Computed values

the gas-phase reaction Mo(N(CH3)2)4 + Si(NH2)4 → Mo(N(CH3)2)3(NH2) + Si(NH2)3(N(CH3)2) (second reactant: a molecular model of an amino group; surface modeled: silicon nitride) was studied in ωB97X-D3(BJ), where its Mo–N internuclear separation for the new bond in the first-listed product equals 1.95 Å, its Mayer bond order of the first product's new molybdenum–nitrogen bond equals 1.08, its Mo Hirshfeld charge (first product) equals 0.65 e, its length of the newly formed Si–N bond in the second product equals 1.72 Å, its Mayer bond index for the Si-N bond formed in the second product equals 1.11 and its charge on the silicon centre in the second product by Hirshfeld partitioning equals 0.47 e.